{"compound": "amorphous oxide of In and Ga in the atomic ratio 2:1", "system": "In atom (bonded to 6 O; 3.63 Å from the defect) at interstitial H (charge -1; as H on metal; nearest metals In at 1.9 Å, In at 1.9 Å, Ga at 2.6 Å, In at 3.2 Å and Ga at 3.3 Å)", "method": "r²SCAN", "remark": "not checked against measurements; a learned potential made the glass; usually not the lowest form at this charge; includes a lasting rearrangement of the glass; without the cell's charged background, about 0.2 eV higher per unit of positive charge; with the core hole its sign may differ", "initial-state In 1s binding energy relative to the average for indium in the defect-free film [eV]": 0.62, "initial-state indium 1s core-electron binding energy minus that of the same atom without the defect [eV]": 0.00}
{"compound": "a-InGaZnO (In:Ga:Zn = 3:2:1)", "system": "In atom (bonded to 6 O; 3.28 Å from the defect) at an O vacancy holding two H (charge +2; as one H on metal and a hydroxyl; the missing O was bonded to 2 In and 2 Ga; nearest metals Ga at 1.7 Å, In at 2.3 Å, In at 2.4 Å, Ga at 2.6 Å and In at 3.5 Å)", "method": "r²SCAN", "remark": "not checked against measurements; a learned potential made the glass; without the cell's charged background, about 0.2 eV higher per unit of positive charge; with the core hole its sign may differ", "initial-state In 1s binding energy relative to the average for indium in the defect-free film [eV]": -0.33, "initial-state indium 1s core-electron binding energy minus that of the same atom without the defect [eV]": 0.49}
{"compound": "a-InGaZnO (In:Ga:Zn = 2:3:1)", "system": "In atom (bonded to 6 O; 3.89 Å from the defect) at interstitial H (charge -1; as H on metal; nearest metals Zn at 1.6 Å, Zn at 1.8 Å, In at 2.6 Å, Ga at 3.1 Å and Ga at 3.4 Å)", "method": "r²SCAN", "remark": "not checked against measurements; a learned potential made the glass; usually not the lowest form at this charge; includes a lasting rearrangement of the glass; without the cell's charged background, about 0.2 eV higher per unit of positive charge; with the core hole its sign may differ", "initial-state In 1s binding energy relative to the average for indium in the defect-free film [eV]": 0.32, "initial-state indium 1s core-electron binding energy minus that of the same atom without the defect [eV]": -0.02}
{"compound": "amorphous oxide of In and Zn in the atomic ratio 2:1", "system": "In atom (bonded to 6 O; 3.63 Å from the defect) at an O vacancy holding one H (charge +1; as H on metal; the missing O was bonded to 2 In and 1 Zn; nearest metals Zn at 1.8 Å, In at 2.1 Å, In at 2.6 Å, In at 3.7 Å and Zn at 3.8 Å)", "method": "r²SCAN", "remark": "not checked against measurements; a learned potential made the glass; includes a lasting rearrangement of the glass; without the cell's charged background, about 0.2 eV higher per unit of positive charge; with the core hole its sign may differ", "initial-state In 1s binding energy relative to the average for indium in the defect-free film [eV]": 0.60, "initial-state indium 1s core-electron binding energy minus that of the same atom without the defect [eV]": 0.31}